- CCHNCC* → CCHNC* + C* on Ni(111): harmonic transition-state theory on rev-vdW-DF2 (remark: this method missed its lab check on barriers) log₁₀ of the forward rate constant kf (s⁻¹) at 200 °C -0.9, log₁₀ of the forward rate constant kf (s⁻¹) at 300 °C 1.5, log₁₀ of the forward rate constant kf (s⁻¹) at 400 °C 3.2, log10 of the reverse rate constant in s⁻¹ at 300 °C, per site at unit coverages 4.4
- reaction Mo((CH3)3CNH)((CH3)3CN)(NH3)* → Mo((CH3)3CNH2)((CH3)3CN)(NH2)* on Mo/N-terminated β-Mo2N(001): harmonic transition-state theory on r²SCAN+rVV10//rev-vdW-DF2 (remark: the same calculation in rev-vdW-DF2 missed its lab check on barriers; the program warned about an electronic state; further bonds break past the saddle) log₁₀ of the forward rate constant kf (s⁻¹) at 200 °C 1.3, log₁₀ of the forward rate constant kf (s⁻¹) at 300 °C 3.3, log₁₀ of the forward rate constant kf (s⁻¹) at 400 °C 4.7, decadic logarithm of the backward rate coefficient in s⁻¹ at 300 °C 4.0
- the reaction MoOI3* → MoOI2* + I* on Si-terminated Mo3Si(110): harmonic transition-state theory on RPBE//rev-vdW-DF2 log₁₀ of the forward rate constant kf (s⁻¹) at 200 °C 13.0, log₁₀ of the forward rate constant kf (s⁻¹) at 300 °C 13.1, log₁₀ of the forward rate constant kf (s⁻¹) at 400 °C 13.1, log10 of the reverse rate constant in s⁻¹ at 300 °C, per site at unit coverages 8.6
- reaction SiH3Cl* → SiH2Cl* + H* on Ru/Si-terminated CsCl-type RuSi(110): harmonic transition-state theory on rev-vdW-DF2 (remark: this method missed its lab check on barriers; it probably has a faster way to split) log₁₀ of the forward rate constant kf (s⁻¹) at 200 °C 10.4, log₁₀ of the forward rate constant kf (s⁻¹) at 300 °C 10.9, log₁₀ of the forward rate constant kf (s⁻¹) at 400 °C 11.3, log10 of the reverse rate constant in s⁻¹ at 300 °C, per site at unit coverages 10.3, log10 of the reactive sticking coefficient at 300 °C 0.0
- CH2OH(ads) → CHOH(ads) + H(ads) on ε-TaN(10-11) (N termination): harmonic transition-state theory on rev-vdW-DF2 (remark: this method missed its lab check on barriers) log₁₀ of the forward rate constant kf (s⁻¹) at 200 °C 5.3, log₁₀ of the forward rate constant kf (s⁻¹) at 300 °C 6.6, log₁₀ of the forward rate constant kf (s⁻¹) at 400 °C 7.6, log10 of the reverse rate constant in s⁻¹ at 300 °C, per site at unit coverages 1.0
- N2H4(ads) → 2 NH2(ads) on Rh(211): harmonic transition-state theory on optB88-vdW//rev-vdW-DF2 (remark: the same calculation in rev-vdW-DF2 missed its lab check on barriers) log₁₀ of the forward rate constant kf (s⁻¹) at 200 °C 10.9, log₁₀ of the forward rate constant kf (s⁻¹) at 300 °C 11.4, log₁₀ of the forward rate constant kf (s⁻¹) at 400 °C 11.7, log10 of the reverse rate constant in s⁻¹ at 300 °C, per site at unit coverages -8.0, log10 of the reactive sticking coefficient at 300 °C 0.0
- cleavage of hydrogen from surface-bound SiH3, with SiH2 and H both staying adsorbed, on CoSi2(111) terminated by silicon: harmonic transition-state theory on RPBE//rev-vdW-DF2 log₁₀ of the forward rate constant kf (s⁻¹) at 200 °C 9.5, log₁₀ of the forward rate constant kf (s⁻¹) at 300 °C 10.0, log₁₀ of the forward rate constant kf (s⁻¹) at 400 °C 10.3, log10 of the reverse rate constant in s⁻¹ at 300 °C, per site at unit coverages 7.9
- the reaction cyclo[CH2CH2CHCHCH]* → CpH* + H* on Cu(111): harmonic transition-state theory on RPBE//rev-vdW-DF2 log₁₀ of the forward rate constant kf (s⁻¹) at 200 °C 7.4, log₁₀ of the forward rate constant kf (s⁻¹) at 300 °C 8.4, log₁₀ of the forward rate constant kf (s⁻¹) at 400 °C 9.2, log10 of the reverse rate constant in s⁻¹ at 300 °C, per site at unit coverages 9.3
- the reaction Al(CH3CH(CH2)CH3)(acac)* → Al(CH3CH(CH2)CH3)* + acac* on Al/Ir-terminated IrAl(110), acac: acetylacetonate: harmonic transition-state theory on r²SCAN+rVV10//rev-vdW-DF2 (remark: the same calculation in rev-vdW-DF2 missed its lab check on barriers; the saddle has no imaginary mode on a rigid slab; the surface itself rearranges) log₁₀ of the forward rate constant kf (s⁻¹) at 200 °C -3.6, log₁₀ of the forward rate constant kf (s⁻¹) at 300 °C -0.6, log₁₀ of the forward rate constant kf (s⁻¹) at 400 °C 1.4, log10 of the reverse rate constant in s⁻¹ at 300 °C, per site at unit coverages 6.2
- CH2CCHCCH* → CHCCHCCH* + H* step on the Si-terminated PtSi(011) slab (axes b < a < c): harmonic transition-state theory on RPBE//rev-vdW-DF2 log₁₀ of the forward rate constant kf (s⁻¹) at 200 °C -3.8, log₁₀ of the forward rate constant kf (s⁻¹) at 300 °C -0.9, log₁₀ of the forward rate constant kf (s⁻¹) at 400 °C 1.2, log10 of the reverse rate constant in s⁻¹ at 300 °C, per site at unit coverages 2.4, log10 of the reactive sticking coefficient at 300 °C 0.0
- dissociation of adsorbed Ta(N(CH3)2)3 into adsorbed Ta(N(CH3)2)2 and N(CH3)2 on Al-terminated Al3Ta(110): harmonic transition-state theory on r²SCAN+rVV10//rev-vdW-DF2 (remark: the same calculation in rev-vdW-DF2 missed its lab check on barriers) log₁₀ of the forward rate constant kf (s⁻¹) at 200 °C 1.7, log₁₀ of the forward rate constant kf (s⁻¹) at 300 °C 3.8, log₁₀ of the forward rate constant kf (s⁻¹) at 400 °C 5.2, log10 of the reverse rate constant in s⁻¹ at 300 °C, per site at unit coverages 2.4
- surface reaction Al(C2H5)2Cl_ads → Al(C2H5)2_ads + Cl_ads on RhAl(110), Al/Rh termination: harmonic transition-state theory on r²SCAN+rVV10//rev-vdW-DF2 (remark: the same calculation in rev-vdW-DF2 missed its lab check on barriers) log₁₀ of the forward rate constant kf (s⁻¹) at 200 °C 10.6, log₁₀ of the forward rate constant kf (s⁻¹) at 300 °C 11.2, log₁₀ of the forward rate constant kf (s⁻¹) at 400 °C 11.6, log10 of the reverse rate constant in s⁻¹ at 300 °C, per site at unit coverages 10.4, log10 of the reactive sticking coefficient at 300 °C 0.0